First-principles data

Q: What does DFT (r2SCAN) give for KTl(BH4)2 (R-3m, rhombohedral)?
A: The in-plane (ab) electron effective mass is 1.0 m_e and the effective electron mass in the c direction is 0.68 m_e.

Task: estimate the DFT (r2SCAN) result for Cs3(B12Cl12)I (R-3m, rhombohedral).
Answer: nearest-neighbour B–B distance 1.78 angstrom, nearest-neighbour B–Cl distance 1.78 angstrom, nearest-neighbour Cs–Cl distance 3.75 angstrom and nearest-neighbour I–Cl distance 4.31 angstrom

Q: What does r²SCAN+rVV10 give for TlCeCuSe3 (Cmcm)?
A: The nearest-neighbour Cu–Se distance is 2.42 angstrom, the nearest-neighbour Ce–Se distance is 2.84 angstrom and the nearest-neighbour Tl–Se distance is 3.30 angstrom.

Q: What does r²SCAN+rVV10 shifted to the HSE06 gap give for CdSn2F6·6H2O (P-1)?
A: The static refractive index n(0) is 1.58, the high-frequency dielectric constant ε_∞ is 2.48, the refractive index at a wavelength of 589 nm is 1.60, the double refraction at long wavelengths is 0.023, the birefringence (λ = 589 nm) is 0.029 and the V-number is 35.

Q: What does hybrid DFT (HSE06) give for Na2PbUF8 (Pmmm, orthorhombic)?
A: The largest sphere-integrated U moment magnitude is 1.69 Bohr magnetons.

Q: What does r²SCAN+U give for Ba2Cu2NiF12 (P-1, triclinic)?
A: The energy above the hull (EAH) is 0.0 meV per atom and the density is 5.11 g/cm^3.

Task: estimate the r²SCAN+U shifted to the HSE06 gap result for Na3TbMo2O6 (C2/m, monoclinic).
Answer: RI (λ = 589 nm, ⊥ ab plane) 1.97, refractive index along the a axis at 589 nm 2.15 and b-axis refractive index at 589 nm 2.15

Q: What does DFT (r2SCAN) give for Ti2Pt2AlSb (I-42d, tetragonal)?
A: The volume is 18.8 A^3/atom.